Simulation summary

Crystal & Case & Theory & Remark & NQCC C_Q for Ga-71 [MHz] \\
\hline
amorphous InGaZnO4 (a-InGaZnO4) & Ga atom (bonded to 5 O; 2.52 Å from the defect) at interstitial H (charge +1; as a hydroxyl; nearest metals Zn at 2.5 Å, Ga at 2.5 Å, In at 2.6 Å, In at 3.4 Å and In at 3.4 Å) & LAK on r²SCAN geometries & such values missed their lab check; a learned potential made the glass & -6.4 \\